[r2SCAN + transition-state theory with a kT/h prefactor] O vacancy close to the o-HfO2(100)/a-SiO2 heterointerface, 5.0 Å into the amorphous SiO2 from interface 1, total charge +1, reaction: Si-H-Si → Si-Si + H on a nearby anion (remark: one path at one site in one model; may include a change elsewhere in the stack; the end differs between HSE06 and r2SCAN; not checked against measurements): log10 of the ZPE-corrected reverse rate constant in s⁻¹ at 125 °C = 11.0, log10 of the ZPE-corrected reverse rate constant in s⁻¹ at 400 °C = 12.0
[r2SCAN meta-GGA] TaN (P-62m, hexagonal), Al hopping between interstitial positions (remark: not checked against measurements; a lower path may be missing): activation energy for migration in the [001] direction = 2.00 eV, migration energy for three-dimensional diffusion = 2.36 eV
[DD-PBE0 on r2SCAN+rVV10 geometries] perovskite-type SrTiO3 in which lead replaces 2 of the strontium atoms in 8 formula units, one special quasirandom structure, stress-free, symmetry Pm (remark: not checked against measurements): calculated E_gap = 3.44 eV
[RPBE on rescaled r2SCAN geometries] Mg (P6_3/mmc, hexagonal), (01-12) cleavage, split where the atomic layer spacing is 0.63 Å (remark: not checked against measurements): ideal work of separation to form two surfaces relaxed with (1×1) periodicity = 1.293 J/m^2, rigid W_sep (both faces together, unrelaxed) = 1.309 J/m^2, maximum traction under rigid separation (estimated at the r2SCAN peak-traction opening) = 6.83 GPa
[r2SCAN on r2SCAN+rVV10 geometries] adsorbate-free Ni(111), surface Ni atom (bonded to H and 9 Ni, and to N of the adsorbate; 0.2 Å above the adsorbate-free surface's top heavy atom) beside the adsorbed product of the step NH3 → NH2* + H* (NH3 dissociates at a bond to H), coverage 1.20 × 10¹⁴ cm⁻² (remark: the product may have lower forms): initial-state Bader charge of Ni (no core hole) = 0.26 e, QTAIM charge of Ni in the presence of the core hole, including the hole's charge = 0.36 e, ground-state local spin moment of Ni = 0.64 μ_B, site-resolved Ni spin moment after core-hole creation = -0.01 μ_B
[r2SCAN+rVV10] Ge(111) whose top-layer Ge atoms each carry one F, etch step (*Ge)GeF3 + Cl2(g) → *GeCl + GeClF3(g) (Cl2 breaking the last Ge-Ge back bond; once the site has reacted with 2 F2), A = 1.25 nm² per surface cell (remark: an adsorbed atom starts beneath the surface): Ge-Cl distance of the newly formed bond in the product = 2.20 Å
[rev-vdW-DF2] reaction HCOOH* + I* → HCOO* + HI* on Mo(110) precovered with 5.3 I per nm², lateral cell area: 1.12 nm² (remark: this method missed its lab check on clean surfaces' barriers; the layer rearranges into a higher form than its reference, and a lower one may exist): E_act vs. separately adsorbed reactants = 1.42 eV, reverse activation energy relative to the separately adsorbed products = 0.72 eV, ΔEa,app (covered − clean), with gas-phase reference states = 1.86 eV
[PBEsol on HSE06 geometries] hexagonal La2O3 (P-3m1), Al on La's site next to Ge on La's site, charge 0, spin 1/2, about C1 symmetry (remark: this charge is never the stable one): summed spin population Σρ(Al) = 0.01 electrons, summed spin population Σρ(Ge) = 0.45 electrons, summed spin population Σρ(La) = 0.06 electrons, summed spin population Σρ(O) = 0.49 electrons
[ωB97M-V/SMD//B3LYP-D4] Ga–P bond cleavage in Ga(OH)2(H2O)-PH2 (a cluster model of GaP) by H3PO4 in aqueous solution, 4 extra explicit H2O, [etchant] = 1 M, incoming ligand coordinates to the metal first (remark: this method missed its lab check; in ωB97M-V/SMD it lies below a neighboring minimum, so is no barrier from that side; includes the metal's uptake of water; the metal may hold too few waters): G(TS3, Ga-P breaking) − ΣG(isolated reactants) at 25 °C = -22.6 kJ/mol
[harmonic transition-state theory on RPBE//rev-vdW-DF2] SiH3N(CH3)2(ads) → SiH2N(CH3)2(ads) + H(ads) on Si-terminated NiSi2(111), CH2CHCH2-precovered at 5.2 nm⁻², lateral cell area: 1.15 nm² (remark: the surface itself rearranges; the layer has a lower arrangement that the search missed; the search may have missed a lower arrangement of the layer; the barrier may be too low, as DFT didn't follow the whole path; may be too fast, as any rise to the separated fragments isn't counted; the reactant is unbound in this method, so this means little): log10(k1/s⁻¹), forward step, T = 200 °C = -13.8, log10(k1/s⁻¹), forward step, T = 300 °C = -9.3, log10(k1/s⁻¹), forward step, T = 400 °C = -6.1
[r2SCAN meta-GGA] amorphous indium-zinc oxide (1:3 In:Zn), O atom (bonded to 3 In and 1 Zn at 1.96 to 2.37 Å), non-defective cell, melt-quench realization 6 (remark: such values missed their lab check; a learned potential made the glass): oxygen-17 quadrupolar coupling C_Q = 2.92 MHz, ηQ = 0.16
[HSE06 hybrid DFT] rutile SnO2 (P42/mnm), Pt on Sn's site, charge +1, spin 1/2, about D2h symmetry, nucleus: Pt with 6 O at 1.94 to 2.00 Å, part of the defect and with the most spin (remark: transition-metal guests' couplings missed their lab check; much of the isotropic part may be the PAW potential's error; the orbital term is left out, and may be large): smallest-magnitude principal ¹⁹⁵Pt HFCC = -359 MHz, principal component of A(¹⁹⁵Pt) with the middle absolute value = -361 MHz, largest-magnitude principal value of the ¹⁹⁵Pt hyperfine tensor = -967 MHz, core-polarization term of ¹⁹⁵Pt A_iso = -955 MHz
[r2SCAN molecular dynamics] bare W(110), one impact of a neutral 50 eV Ar atom, incident along the normal, on a line that passes 1.57 Å from W at the top and 1.69 Å from W at the top, slab at 0 K, depths below the host's highest atom, negative above it (remark: one trajectory, not a mean): distance between the projectile and the closest atom at time 0.8 fs = 4.27 Å, distance between the projectile and the closest atom at time 5 fs = 3.67 Å, distance between the projectile and the closest atom at time 9.2 fs = 3.10 Å, distance between the projectile and the closest atom at time 13.4 fs = 2.56 Å, distance between the projectile and the closest atom at time 17.7 fs = 2.09 Å, distance between the projectile and the closest atom at time 22.4 fs = 1.76 Å
[TASK on r2SCAN geometries] Si-substituted cubic BN (F-43m) ([Si] = 2.7×10²¹ cm⁻³, 3.12% of N sites), neutral dopants in a periodic supercell, lattice constants fixed at the undoped r2SCAN values, 3m site symmetry, without SOC (remark: not checked against measurements; another form is close in energy, and other methods may prefer it): energy shift on doping of the lowest component of the split valence band maximum in the majority-spin channel = -0.490 eV, spectral weight of the lowest component of the split valence band maximum in the majority-spin channel = 21 %, dopant-induced shift ΔE of the second-lowest sublevel of the majority-spin valence-band edge = -0.441 eV, spectral weight of the 2nd-lowest sublevel of the split VB edge for majority spin = 48 %, doping-induced shift of the third-lowest split valence-band-edge level (majority spin) = 1.552 eV, majority-spin weight of the third-lowest level split from the VBM = 11 %
[LAK on r2SCAN geometries] amorphous gallium-zinc oxide (5:1 Ga:Zn), Zn atom (neighbours O at 1.90, 1.91 and 1.94 Å; nearest metal Ga at 3.04 Å; 4.52 Å from the defect) at an O vacancy with one H 2.9 Å away (charge 0; as H on metal; the missing O was bonded to 3 Ga; the metals nearest to the vacant site are Ga at 1.7 Å, Ga at 1.8 Å, Ga at 2.2 Å, Ga at 3.4 Å and Ga at 3.4 Å) (remark: not checked against measurements; a learned potential made the glass; the isotropic part lacks core polarization; this form is never the stable one in HSE06): zinc-67 isotropic hyperfine constant = 13.3 MHz, principal value of A(⁶⁷Zn) with the smallest magnitude = 12.1 MHz, ⁶⁷Zn hyperfine principal value (intermediate in magnitude) = 13.2 MHz, ⁶⁷Zn hyperfine coupling Azz (largest-magnitude principal value) = 14.8 MHz
[BEEF-vdW on rev-vdW-DF2 geometries] bare GeO2(110) in the rutile structure, ordered monolayer of the phosphonic acid C10H6F17O3P (R-PO(OH)2 → RPO3H* + H*, R = 1H,1H,2H,2H-perfluorodecyl, H* on a surface anion), 1-molecule cell, 2.8 molecules/nm² (remark: not checked against measurements; sensitive to the slab's thickness): per-molecule reaction energy ΔEr (from the uncoated surface and gaseous reactant, ΔEr < 0 favorable) = -3.05 eV
[rev-vdW-DF2] reaction Al(N(CH3)2)(iPr-amd)* → Al(N(CH3)2)* + iPr-amd* on Al-terminated NiAl(100), iPr-amd: N,N'-diisopropylacetamidinate (remark: this method missed its lab check): activation energy from the adsorbed reactant = 0.55 eV
[PBEsol with a finer k-mesh on r2SCAN+rVV10 geometries] Pt(111)/w-AlN(0001)/Pt(111) capacitor in short circuit, 8 cation planes thick, fcc Pt strained to fit the film, abrupt single-domain model, with 1/3 H added for each outermost cation at its top interface, at the bottom electrode (remark: the same calculation in r2SCAN+rVV10 missed its lab check; an electrode reconstructed; includes any change in the interface's bonding): electron barrier with polarization pointing away from the electrode minus that with it pointing toward the electrode = 0.00 eV
[optB88-vdW//rev-vdW-DF2] CH2CH* dissociation to C2H2* + H* on the CoSi2(110) surface exposing both Co and Si (remark: the same calculation in rev-vdW-DF2 missed its lab check): activation energy from the adsorbed reactant = 0.81 eV
[r2SCAN meta-GGA] WN (Pm-3m, cubic), interstitial vanadium (remark: not checked against measurements): E_sol(V) vs. bulk V = -1.70 eV
[HSE06 hybrid DFT] F on N's site with added H near the interface of Al2O3 on GaN(0001), interface 1 (Al2O3 on Ga-polar GaN(0001)), 4.7 Å into the GaN (remark: one site in one model; shallow levels aren't counted; its depth differs with its charge): equilibrium trap charge state with the Fermi level at Ev of GaN = 3 e, thermodynamically stable charge state at EF = E_CBM in GaN = 1 e
[r2SCAN on HSE06 geometries] quartz (SiO2) (P3_221, trigonal), As_Si-S_O, charge 0, spin 1/2, about C1 symmetry, nucleus: O with 2 Si at 1.61 Å, 6.27 Å from the atom with the most spin (remark: in a test radical the isotropic part was over 25% off the all-electron value): Fermi contact hyperfine coupling a_iso of ¹⁷O = -6.27 MHz, A_dip(¹⁷O) (A∥ = A_iso + 2A_dip) = -1.82 MHz
[r2SCAN meta-GGA] zinc-blende BN, Be_B-C_N, net charge 0 e (remark: such values missed their lab check): N 1s binding-energy shift from the defect-free crystal in the initial-state approximation (average of 3 atoms 2.0 Å from the defect center) = -0.67 eV, N 1s binding-energy shift from the defect-free crystal in the initial-state approximation (average of 3 atoms 3.2 Å from the defect center) = 0.39 eV
[transition-state theory with Eckart tunneling on ωB97M-V//ωB97X-D3(BJ)] gas-phase protolysis Rh(EtCp)(cod) + CH3OH → Rh(CH3O)(cod) + EtCpH, EtCpH: 1-ethylcyclopentadiene, cod: 1,5-cyclooctadiene (remark: this method missed its lab check on rates): log10(k∞/cm³ molecule⁻¹ s⁻¹) at 100 °C = -31.4, log10(k∞/cm³ molecule⁻¹ s⁻¹) at 200 °C = -27.5, log10(k∞/cm³ molecule⁻¹ s⁻¹) at 300 °C = -25.2, log10(k∞/cm³ molecule⁻¹ s⁻¹) at 400 °C = -23.6
[B3LYP-D4/C-PCM] second intermediate in the aqueous cleavage of the Ti-O bond of Ti(OSiH3)2(OH)-OSiH3 (a cluster model of a silicate of Ti) by H2O2 (keeping its O-O bond), 3 further explicit waters, etchant at 1 mol/L, a path on which the metal first binds the new group; at this point: with the bond whole and a new group other than water on the metal: Ti(central)–O(leaving) bond length = 1.882 Å
[r2SCAN meta-GGA] amorphous In-Ga-Zn-O (In:Ga:Zn = 2:1:2), Zn atom (bonded to 4 O; 3.80 Å from the defect) at an O vacancy (charge +2; the missing O was bonded to 2 In and 1 Zn; nearest metals In at 1.7 Å, In at 2.4 Å, Zn at 2.8 Å, Ga at 3.1 Å and Zn at 3.5 Å) (remark: not checked against measurements; a learned potential made the glass; without the cell's charged background, about 0.2 eV higher per unit of positive charge; with the core hole its sign may differ): Zn 1s binding energy shift in the initial-state approximation, relative to the Zn mean in the pristine film = 0.11 eV, Zn 1s binding energy shift without final-state effects, relative to the same atom in the absence of the defect = 0.00 eV
[TASK on r2SCAN geometries] Si-substituted cubic BN (F-43m) ([Si] = 5.3×10²¹ cm⁻³, 6.25% of N sites), neutral dopants in a periodic supercell, lattice constants fixed at the undoped r2SCAN values, -43m site symmetry, without SOC (remark: not checked against measurements; another form is close in energy, and other methods may prefer it; its carriers are neither clearly free nor bound): conduction-band shift ΔEc relative to the undoped crystal, aligned at the host cores = 0.004 eV, unfolded spectral weight of the conduction band minimum = 95 %, projection of the CBM state onto Si = 8.4 %, spin splitting at the bottom of the conduction band (E_minority − E_majority) = 0.086 eV
[transition-state theory with Eckart tunneling on r2SCAN-D4//ωB97X-D3(BJ)] gas-phase abstraction from Ga(C2H5)3 by atomic oxygen to form Ga(C2H4)(C2H5)2 and OH (remark: in ωB97M-V at 300 °C it's limited by collisions, so only an upper bound; overstated, as the saddle lies below the reactants; the pair may be trapped as a complex): log10(k∞/cm³ molecule⁻¹ s⁻¹) at 100 °C = -9.2, log10(k∞/cm³ molecule⁻¹ s⁻¹) at 200 °C = -9.2, log10(k∞/cm³ molecule⁻¹ s⁻¹) at 300 °C = -9.1, log10(k∞/cm³ molecule⁻¹ s⁻¹) at 400 °C = -9.1
[r2SCAN on HSE06 geometries] beta-Ga2O3, Li_Ga-Ti_Ga, S = 1/2 center of charge 0 and roughly C1 symmetry, on one Ga site coordinated by 4 O at 1.84 Å on average and another by 6 O at 2.00 Å on average: summed spin population Σρ(Ga) = -0.02 electrons, summed spin population Σρ(Li) = 0.00 electrons, summed spin population Σρ(O) = 1.03 electrons, summed spin population Σρ(Ti) = 0.00 electrons
[r2SCAN ΔSCF] amorphous In-Ga-Zn-O (In:Ga:Zn = 2:1:3), O atom (of those within 4 Å) whose 1s level changes most at interstitial H (charge -1) (remark: not checked against measurements; a learned potential made the glass; without the cell's charged background, about 0.2 eV higher per unit of positive charge; some sites aren't minima in HSE06; some sites include a lasting rearrangement of the glass; most sites probably have a lower form): O 1s core-level shift (CLS) averaged over the 3 sites with 1 In, 1 Ga and 1 Zn as bonded neighbours, referenced to the mean O binding energy in the defect-free film = -0.51 eV, O 1s core-level shift (CLS) averaged over the 3 sites with 1 In, 1 Ga and 2 Zn as bonded neighbours, referenced to the mean O binding energy in the defect-free film = -0.13 eV, relative O 1s binding energy (O mean in the defect-free film set to zero), mean across the 3 sites with 1 In + 3 Zn coordination = 0.11 eV
[r2SCAN meta-GGA] alpha-CaF2, Na_Ca-V_F, charge 0, atom: F with 1 Na at 2.28 Å and 3 Ca at 2.30 Å, 2.3 Å from the defect: ground-state partial charge on fluorine from Bader analysis = -0.84 e, defect-induced change in the Bader charge on fluorine = 0.01 e
[ωB97M-V/SMD//B3LYP-D4] HF/H3O⁺ etching step that cleaves the Si-H bond of Si(OH)3-H in aqueous solution, 3 more waters included explicitly, 1 mol dm⁻³ etchant with its components already associated, proceeds associatively (remark: this method missed its lab check): Gibbs free energy barrier at 25 °C (largest rise from the reactants or any preceding minimum) = 72.9 kJ/mol, log10 k (Eyring, per bond, k in s⁻¹, 25 °C, 1 M preassociated etchant) = 0.0